Computed values

DFT-PBEsol gives AuCoO2 (space group P6_3/mmc) (-2.25% strain applied along the [0001] axis) a mean atomic volume of 10.7 Å³ per atom.

DFT-PBEsol predicts that Ta2Mo5 (space group R-3m) (ε_biax = +2% in the (10-10) plane) has a mean atomic volume of 16.3 Å³ per atom.